CGe3 (space group P-4m2)
functional: DFT (PBEsol)
remark: doubtful
density of states within about 0.2 eV of the Fermi energy: 0.075 states/eV per atom